DFT results

Compound  Space group  Case  Method  Remark  Result
alpha-aluminium fluoride  -  interstitial C (C_i)  r²SCAN with HSE06 band edges  a lower state may be missing; an unsure finite-size correction; the host's gap may be too narrow  (+2/+1) thermodynamic transition level above the valence band edge 3.91 eV; (+2/+1) thermodynamic transition level below the conduction band edge 6.61 eV
monoclinic IGZO  P2/m  F–H defect pair (F_i–H_i), Ga and Zn ordered in rows, charge +1, spin 1/2, about C1 symmetry, nucleus: Ga with 5 O at 1.88 to 2.07 Å, 1.91 Å from the atom with the most spin  HSE06 hybrid DFT  a lower, rearranged state exists; the isotropic part lacks core polarization  gallium-69 hyperfine parameter along the principal axis of weakest coupling -96.1 MHz; middle principal value of A(⁶⁹Ga) by magnitude -97.7 MHz; principal value of A(⁶⁹Ga) with the greatest magnitude -105 MHz
3C-SiC  F-43m  Zn on Si's site, charge -2, no free-carrier scattering, 1e20 defects/cm³  HSE06 (partly with r²SCAN force constants) + T-matrix and Boltzmann transport  the same calculation in r2SCAN missed its lab check on dopants that give free carriers; the defect's scattering is probably a little low; may not be converged in the phonon mesh  κ_L (300 K, defect IFC perturbation only) 353 W/(m·K)
Ti in place of one Ru atom 2.3 Å below the stepped Ru(10-15) surface  -  -  BEEF-vdW on rescaled rev-vdW-DF2 geometries  the same calculation in rev-vdW-DF2 missed its lab check on pure metals  substitution energy of Ti for Ru relative to bulk Ti and bulk Ru -1.58 eV; segregation energy ΔE_seg referenced to a like site 3.9 Å beneath the surface (negative values favour this site) -0.37 eV
zinc-blende GeSi  F-43m  interstitial Na, ordered model, charge +1  DFT (PBEsol)  -  d(Na–Ge) for the 4 closest Ge atoms 2.56 Å; Na–Ge stretching force constant for the 4 nearest Ge neighbors 4.1 eV/Å²; d(Na–Si) for the 6 closest Si atoms 2.83 Å; Na–Si stretching force constant for the 6 nearest Si neighbors 1.8 eV/Å²
unsupported (-111) nanosheet comprising 5 cationic layers of m-HfO2 (P21/c)  -  with 1 H2O taken up on each face per 44 Å² cell  one-shot HSE06 on r²SCAN+rVV10 orbitals and geometries  the same calculation in r2SCAN+rVV10 missed its lab check  γ_surf (mean of both faces, relative to the crystal and free H2O at 0 K) 0.66 J/m²; [E(slab + n H2O) − E(bare slab) − n E(H2O)]/n -1.284 eV
α-aluminum oxide  R-3c  O–O defect pair (O_i–O_i), charge -1, spin 1/2, about C1 symmetry, nucleus: Al with 6 O at 1.84 to 2.04 Å, 1.85 Å from the atom with the most spin  PBEsol on HSE06 geometries  this charge is never the stable one  e²qQ/h of ²⁷Al -5.46 MHz; Voronoi spin population of the atom -0.005 electrons
elementary step Mo(C2H5)F4* + * → MoF4* + C2H5* on Mo(110)  -  -  rev-vdW-DF2  DFT didn't follow the whole path  molybdenum-carbon distance in the activated complex (bond being broken) 2.31 Å; magnitude of the imaginary vibrational wavenumber at the saddle point, slab kept rigid 141 cm⁻¹; q_Bader(ads) at the TS -1.48 e; ZPE correction to the forward barrier -0.03 eV
orthorhombic OsW2B2  Pnnm  r2SCAN structure, axes c < a < b  HSE06 + Boltzmann transport with a constant mean free path  not checked against measurements  transverse orbital magnetoresistance ratio averaged over three axes for field times mean free path of 100 T nm 3.8 %; transverse orbital magnetoresistance ratio averaged over three axes for field times mean free path of 1000 T nm 74 %; orbital magnetoresistance with field parallel to current (average of three axes, B times mean free path = 100 T nm) 2.3 %; orbital magnetoresistance with field parallel to current (average of three axes, B times mean free path = 1000 T nm) 30 %
O interstitial in 1:1:2 (In:Ga:Zn) amorphous In-Ga-Zn oxide  -  at a site where it rests at charge 0 as a peroxide ion, with O bonded to Ga at 1.96 Å, Zn at 2.06 Å, and O bonded to Ga at 1.88 Å, Zn at 1.93 Å  HISS  a learned potential made the glass; not checked against measurements, and a related check on crystals missed; one site in one model  (0/-2) thermodynamic transition level below the conduction band edge 1.82 eV; (0/-2) thermodynamic transition level above the valence band edge 1.52 eV
isolated system of one neutral barium atom and one neutral tungsten atom  -  lowest electronic state found, head-on collision, by centre-of-mass energy  scalar-relativistic r²SCAN  not checked against measurements; lacks spin-orbit coupling, which matters here  closest-approach distance at 1 eV 2.105 Å; closest-approach distance at 3 eV 1.966 Å; closest-approach distance at 10 eV 1.766 Å; closest-approach distance at 30 eV 1.544 Å; closest-approach distance at 100 eV 1.267 Å
cubic titanium mononitride  Fm-3m  A step (close-packed, with a square microfacet) on the N-ended (111) surface, unreconstructed, one layer high, from the vicinal (113) surface with terraces 4.3 Å wide, second lowest-energy edge termination in PBEsol at midway chemical potentials, whose least coordinated atom is Ti with 3 neighbours, with 1.3 fewer N atoms per period than the crystal and its terraces would have, for the N atom with 5 neighbours within 2.53 Å  DFT (PBEsol)  -  outward displacement from the bulk position normal to the vicinal surface 0.08 Å; average bond length change relative to bulk -1.7 %